HfCl4 adsorbed on a full inhibitor layer of butanoic acid (bound by nPrCOOH + OH* → C4H7O2* + H2O; 3.4 per nm²), less one molecule per cell, on a-SiO$_{2}$ (4.1 OH/nm²) (1.45 nm² cell, gas at 10 Pa) was studied in transition-state theory on r2SCAN+rVV10 (remark: not checked against measurements; one patch of a glass that a learned potential made; the slab has a lower form; with estimated vibrations), where its base-10 logarithm of the equilibrium fractional coverage of the intact adsorbate at 250 °C, without reactions equals 0.0.